Within r2SCAN on HSE06 geometries, N incorporated on the O sublattice paired with Ca incorporated on the Hf sublattice (NO–CaHf) in monoclinic hafnium oxide (charge -2, spin 1/2, on the O site with 4 Hf at a mean 2.20 Å, about C1 symmetry, nucleus: Ca with 6 O at 2.18 to 2.36 Å and 1 N at 2.48 Å, part of the defect, 2.48 Å from the atom with the most spin) is found to have a quadrupole coupling eQVzz/h of ⁴³Ca of 1.78 MHz and a net spin on the atom (in its Voronoi cell) of 0.025 electrons.

Ca on Y's site next to Zr on Y's site in cubic Y2O3 (space group Ia-3) (charge -1, spin 1/2, on the Y site with 6 O at a mean 2.28 Å and the Y site with 6 O at a mean 2.28 Å, about C1 symmetry, nucleus: Ca with 6 O at 2.35 to 2.44 Å, part of the defect, 3.57 Å from the atom with the most spin) was studied in DD-PBE0 on HSE06 geometries, where its quadrupole coupling eQVzz/h of ⁴³Ca equals -4.16 MHz and its net spin on the atom (in its Voronoi cell) equals 0.001 electrons.